Compound  Case  Theory  Remark  Result
amorphous Al2O3 with 7.2 OH per nm²  surface O atom (bonded to H and Al, and to Hf of the adsorbate; donating an H bond to Cl; 0.6 Å below the adsorbate-free surface's top heavy atom) beside intact adsorbed HfCp2Cl2, coverage 0.90 per nm²  HSE06 ΔSCF on r2SCAN+rVV10 geometries  its lab check passed, but had no case like this; one small patch, and a learned potential made the glass; the surface is metastable, as it has a lower form  O 1s core ionization energy (relative to the vacuum level of the surface with no adsorbate, calibrated using one experimental peak) 536.73 eV; O 1s BE shift from the substrate signal 0.74 eV
β-Si3N4(0001) surface with 6.0 NH2 and 6.0 NH groups per nm²  O atom (in C8H11O2Si; bonded to C and Si; one of 2 alike) of the adsorbed product of the step N-H* + SiPh(OMe)3 → N-SiPh(OMe)2* + MeOH, adsorption density 0.67 nm⁻²  HSE06 ΔSCF on r2SCAN+rVV10 geometries  its lab check passed, but had no case like this; the product may have lower forms  O 1s core ionization energy (relative to the vacuum level of the surface with no adsorbate, calibrated using one experimental peak) 536.42 eV